{"formula": "Sr2Rh4PtB4", "sg": "Fmmm", "case": "(011) surface", "xc": "DFT (r2SCAN)", "surface energy [J/m^2]": 1.67}
{"formula": "Ca6SnO8", "sg": "Fm-3m", "xc": "r²SCAN with independent particles and HSE06's gap, at long wavelengths", "zero-frequency birefringence at the independent-particle level": 0.000, "independent-particle refractive index in the long-wavelength limit": 1.79}